DFT results

aluminum nitride / DFT (r2SCAN) / electronic permittivity by r2SCAN: 4.20; vs experimental value: electronic permittivity = 4.6
Cu2Ga2Se3S (C2) / DFT (r2SCAN) / electronic permittivity by r2SCAN: 8.91
orthorhombic barium metaniobate (Pbam, no. 55) / DFT (r2SCAN) / electronic permittivity by r2SCAN: 4.86
Mg3N2 (Ia-3) / DFT (r2SCAN) / electronic permittivity by r2SCAN: 4.87